Simulation summary

ClF3 adsorbed on bare InP(110), coverage 0.68 per nm², intact by r²SCAN+rVV10 (remark: at best metastable, as a reacted form is lower in r2SCAN+rVV10) → shortest bond from adsorbate F to surface In 2.23 Å, largest change in Cl-F bond length on adsorption 0.254 Å